| formula | symmetry | system | theory | remark | result | measured |
|---|---|---|---|---|---|---|
| VRuMo2O10 | P4 | - | r2SCAN meta-GGA | - | lattice constant a 6.780 Å; lattice constant c 3.776 Å | - |
| tetragonal Ta-Ir-Al compound TaIr4Al5 | P4/mmm | Zr atom occupying a Ta lattice site (ZrTa), sublattice concentration 1/4 | r2SCAN meta-GGA | - | density of states within about 0.4 eV of the Fermi level 0.235 states/eV per atom | - |
| Nb4CoAs | P4/mcc | (101) surface, 5.9 Å film | HSE06 hybrid DFT | - | density of states within about 0.2 eV of the Fermi level 0.552 states/eV per atom | - |
| rhombohedral rhodium copper sulfide (Rh3Cu3S8) | R-3m | - | PET-MAD-S 1.6 (machine-learned potential) | - | formation energy -0.49 eV/atom | - |
| rhombohedral Sr-Mg-Y compound SrMg9Y2 | R-3m | neutral Mg antisite on the Y site (MgY), periodic cell with 48 atoms | HSE06 hybrid DFT | - | density of states within about 0.4 eV of the Fermi level 0.603 states/eV per atom | - |
| quadruple perovskite Cu3NaO12V4 | - | Cd atom occupying a Cu lattice site (Cd(Cu)), sublattice concentration 1/6 | r2SCAN meta-GGA | - | mean distance from the doped site to its 4 nearest neighbours 2.189 Å | - |
| CaYRh2 | P4/mmm | (110) surface, 4.8 Å film | DFT-LDA | - | work function 2.76 eV | - |
| monoclinic Br2Cl4HOs | C2/m | - | DFT-LDA | doubtful | volume 19.8 Å³/atom | - |
| monoclinic barium titanium oxide (BaTiO3) | C2/m | (001) surface, film 6.0 angstroms in thickness | HISS+SOC | - | calculated smallest direct gap 5.707 eV | bulk BaTiO3 (tetragonal, P4mm): smallest direct gap = 3.13 eV (single crystal, 298 K, from k^2 extrapolation, optical absorption edge) |
| cubic indium manganese zinc fluoride (In2MnZnF6) | Fm-3m | - | r²SCAN+rVV10 | - | largest spin moment on one atom 4.416 μB | - |
| WMoS2Te2 | P2/m | sheet, 1 layer | HISS | - | calculated band gap 1.81 eV | - |
| monoclinic silver manganese oxide (AgMnO4) | P2_1/c | - | r²SCAN+rVV10 | - | calculated band gap 0.72 eV | - |
| trigonal Cu-Al compound Cu2Al3 | P-3m1 | Be atom occupying a Cu lattice site (BeCu), sublattice concentration 1/12 | MACE-MPA-0 (machine-learned potential) | - | substitution energy 0.94 eV | - |
| cubic Ta-Ru compound Ta15Ru | Pm-3m | neutral missing Ta atom (VTa) (site 2 of 4), 32-atom supercell, Ru-rich conditions | r2SCAN meta-GGA | - | formation energy 2.28 eV | - |
| monoclinic Au-Zn-Al compound Au5Zn2Al2(001) surface | C2/m | film 10.4 angstroms in thickness | r2SCAN meta-GGA | - | mean distance to the nearest neighbour 2.578 Å; distance between the film's outermost nuclei 8.399 Å; shortest distance between two atoms 2.505 Å | - |
| rhombohedral ordered Cd0.25Zn0.75Se0.5Te0.5(11-20) surface | R3m | film 6.3 angstroms in thickness | HISS | - | ionization energy 6.25 eV | - |